First-principles data

Task: estimate the ωB97X-D3(BJ) result for gaseous CoCp(CO)(thf)⁺ (doublet, cation of: carbonyl(cyclopentadienyl)(tetrahydrofuran)cobalt).
Answer: Hirshfeld charge on the Co atom 0.19 e, Hirshfeld charge on the cyclopentadienyl ligand 0.29 e, Hirshfeld charge on the carbonyl ligand 0.15 e, Hirshfeld charge on the tetrahydrofuran ligand 0.37 e, Hirshfeld spin population on the Co atom 0.96 and Hirshfeld spin population on the cyclopentadienyl ligand 0.01